Computed values

At the DFT (r2SCAN) level, SnSi2CGe2 (I-4m2) (remark: doubtful) shows a N(E) within ~0.2 eV of E_F of 0.205 states/eV per atom.

At the DFT-PBE level, copper nickel aluminum selenide (CuNi4AlSe8) (F-43m) shows a N(E) within ~0.4 eV of E_F of 0.633 states/eV per atom.

According to DFT-PBE, BiAg6SbSe6 (R3) ([11-20]–[1-100] shear strain: +1.5%) has a calculated E_gap of 0.69 eV.

According to rev-vdW-DF2, the W-Rh compound WRh (Pm-3m) has a N(E) within ~0.2 eV of E_F of 1.690 states/eV per atom and an average Fermi velocity of 4.003 10⁵ m/s.

At the SCAN level, CuSr2AsO6 (Fm-3m) shows a calculated E_gap of 0.00 eV.

According to DFT (LDA), mercury phosphide (Hg3P2) (Pn-3m) has an incompressibility of 68 GPa.

At the DFT-PBE level, lead tin oxide (PbSnO3) (R32) (remark: doubtful: it includes the strain energy of another functional's geometry) shows a formation enthalpy of -1.24 eV/atom.

According to PET-OMat-S (machine-learned potential), the Nb-Co-Cu compound NbCoCu (Imma) ((001) in-plane biaxial strain of +1.6%, no out-of-plane cell relaxation) has a strain energy of 8.310 meV per atom and a mean biaxial stress (tension positive) of 6.045 GPa.